DFT results

With GGA-PBEsol, we obtain for rhombohedral Cs4HfSnCl12 (R-3m) ((10-10)-plane biaxial strain: +3%) a lattice parameter a of 7.263 Å, a cell parameter along the c axis of 36.87 Å, a mass per unit volume of 3.623 g cm⁻³, a mean distance to the closest neighbouring atom of 2.709 Å, a distance from tin to the closest atom in its first coordination shell of 2.446 Å and a longest Sn–X distance (X = first-shell neighbor) of 2.456 Å.

Calculations on cubic dipotassium hexabromorhenate ((001)-plane biaxial strain: +2.4%) with GGA-PBEsol (remark: not the ground state) yield a net spin moment of 0.3 Bohr magnetons per atom.

With GGA-PBEsol, we obtain for tetragonal La2RuAlO6 (P4/mmm) a lattice parameter a of 3.853 Å, a cell parameter along the c axis of 7.692 Å, a mass per unit volume of 7.299 g cm⁻³ and a mean distance to the closest neighbouring atom of 2.057 Å.

Calculations on orthorhombic Ge7Si (Cmm2) ((001)-plane biaxial strain: +1%) with r²SCAN yield a V/N of 23 Å³ per atom.

With r²SCAN, we obtain for lautite (CuAsS) (Pnma) ((010)-plane biaxial strain: -1%) an electronic density of states near the Fermi level (within about 0.4 eV) of 0.084 states/eV per atom, a strain energy per atom of 1.999 meV atom⁻¹ and an average in-plane stress (tensile positive) of -1.486 GPa.

Calculations on rhombohedral SrAl2B2O7 (R32) with PBE+D3(BJ) yield a heat of formation of -2.8 eV per atom.

With GGA-PBEsol, we obtain for orthorhombic Mg2Cu2SiGeO8 (Imm2) a longest Si–X distance (X = first-shell neighbor) of 1.679 Å.

With r²SCAN, we obtain for monoclinic NaMgAlSe3 (C2/c) a mass per unit volume of 3.517 g cm⁻³, a mean distance to the closest neighbouring atom of 2.465 Å, a lattice parameter a of 7.132 Å, a b of 13.08 Å, a cell parameter along the c axis of 7.199 Å and an angle β between the conventional lattice vectors a and c of 118.9 deg.

With PET-OMat-S (machine-learned potential), we obtain for ZrNbRu2Si2 (Pm) a V/N of 15 Å³ per atom.

Calculations on orthorhombic HfSnS4 (Cmmm) (+1.5% equibiaxial strain in (001), other strain components zero) with WC yield an electronic density of states near the Fermi level (within about 0.2 eV) of 0.090 states/eV per atom.

Calculations on orthorhombic PtNiSi2 (Pmn2_1) (+1.6% equibiaxial strain in (100), other strain components zero) with AM05 yield an electronic density of states near the Fermi level (within about 0.2 eV) of 0.317 states/eV per atom.

With r²SCAN, we obtain for tetragonal CaMgHf2P4 (P4/mmm) a lattice parameter a of 5.382 Å, a cell parameter along the c axis of 5.334 Å, a mass per unit volume of 5.860 g cm⁻³, a mean distance to the closest neighbouring atom of 2.667 Å, a distance from magnesium to the closest atom in its first coordination shell of 2.667 Å and a longest Mg–X distance (X = first-shell neighbor) of 2.691 Å.

With MACE-MPA-0 (machine-learned potential), we obtain for rhombohedral V3GaO6 (R3) (remark: doubtful) a G_Hill of 13.14 GPa, a Young's modulus (Voigt–Reuss–Hill average) of 35.40 GPa, an elastic stiffness c11 of 102.7 GPa, an elastic stiffness c12 of 63.99 GPa, an elastic stiffness c13 of 10.92 GPa and an elastic stiffness c33 of 38.33 GPa.

Calculations on rhombohedral Li2TaNbO6 (R3) ((0001)-plane biaxial strain: +1.6%) with r²SCAN yield a reciprocal of the direction-averaged inverse hole effective mass of 2.008 mₑ.

Calculations on trigonal Al3PAsSb (P3m1) ([11-20] axis strained uniaxially by -2%) with GGA-PBE yield a lattice parameter a of 4.111 Å, a cell parameter along the c axis of 10.14 Å, a mass per unit volume of 3.498 g cm⁻³, a mean distance to the closest neighbouring atom of 2.465 Å, a distance from antimony to the closest atom in its first coordination shell of 2.592 Å and a longest Sb–X distance (X = first-shell neighbor) of 2.676 Å.

Calculations on rhombohedral Cd5S4Se (R3m) ((10-10)-plane biaxial strain: +0.8%) with GGA-PBEsol (remark: doubtful: the differences between the cells may be largely numerical noise or rounding) yield a reciprocal of the direction-averaged inverse hole effective mass of 0.289 mₑ.

Calculations on cubic dicesium tin hexaiodide (Fm-3m) ([001] axis strained uniaxially by +2%) with PET-OMAD-S+D3(BJ) (machine-learned potential) yield a strain energy per atom of 0.836 meV atom⁻¹ and an applied uniaxial stress (σ > 0 for tension) of 0.349 GPa.

With MACE-MPA-0 (machine-learned potential), we obtain for MoSi4C5 (P3m1) an elastic stiffness c44 of 99.57 GPa.

Calculations on cubic Ti3Sn (Pm-3m) with GGA-PBE yield a V/N of 18 Å³ per atom.

With GGA-PBEsol, we obtain for trigonal magnesium germanium nitride (P3m1) ((0001)-plane biaxial strain: -1.5%) a strain energy per atom of 6.086 meV atom⁻¹ and an average in-plane stress (tensile positive) of -5.114 GPa.

With r²SCAN, we obtain for orthorhombic SnSi7 (Amm2) ((001)-plane biaxial strain: -1%) a longest Sn–X distance (X = first-shell neighbor) of 2.524 Å and an out-of-plane strain ε⊥ for the (001) orientation of 0.748 %.

With GGA-PBEsol, we obtain for rutile-type zirconium(IV) oxide (P4_2/mnm) ((001)-plane biaxial strain: +1.2%) a softest optical mode frequency at q = 0 (negative if unstable) of 121.4 cm-1.

Calculations on tetragonal Zr3TiN4 (P4/mmm) ((001)-plane biaxial strain: +1.5%) with PET-MAD-S 1.6 (machine-learned potential) (remark: without LO-TO splitting) yield a maximum zone-center phonon frequency (no LO-TO splitting) of 598 cm-1.

Calculations on trigonal ScIn2GaN4 (P3m1) ((0001)-plane biaxial strain: -2.4%) with WC yield an electron effective mass m* of 0.15 mₑ.

Calculations on cubic Fe3Pb (Fm-3m) with GGA-PBE yield a softest optical mode frequency at q = 0 (negative if unstable) of 145.0 cm-1.

With MACE-MPA-0 (machine-learned potential), we obtain for rhombohedral Fe4GeSi3 (R3) ((0001)-plane biaxial strain: -2%) a V/N of 11 Å³ per atom.

With GGA-PBEsol, we obtain for orthorhombic Sc2InAlN4 (Pmmm) an electron effective mass m* of 0.27 mₑ.

Calculations on a sheet of InSbSeTe2 (on the lattice of BiSbSeTe2) with GGA-PBE (remark: doubtful) yield an EA of 4.9 eV.

With GW (G0W0@LDA), we obtain for cristobalite-like boron orthophosphate ((001)-plane biaxial strain: -3%) a calculated minimum direct energy gap of 10.77 eV.

With HSE06@PBE, we obtain for 10H-carborundum (P3m1) ([0001] axis strained uniaxially by +1%) a calculated minimum direct energy gap of 4.168 eV. In experiments on unstrained SiC (3C, F-43m), the smallest direct gap is 5.8 eV (X5v-X1c critical point transition, assigned with band calculation, reflectivity).

With PW91, we obtain for hexagonal CoPd (P-6m2) a net spin moment of 1.1 Bohr magnetons per atom. Measurements on CoPd (phase not stated) find a saturation moment per atom of 1.16 μB.

With r²SCAN, we obtain for rhombohedral SnHgTiTe4 (R3m) a net spin moment of 0.1 Bohr magnetons per atom.